GaAl₂PAs₂ (space group Immm)
functional: PET-OMAD-S (machine-learned potential)
shear modulus (Hill average): 39.43 GPa
Young's modulus (Hill average): 103.7 GPa
Poisson's ratio (Hill average): 0.315
longitudinal speed of sound in a polycrystal: 5.509 km/s
transverse speed of sound in a polycrystal: 2.864 km/s
elastic Debye temperature: 367.3 K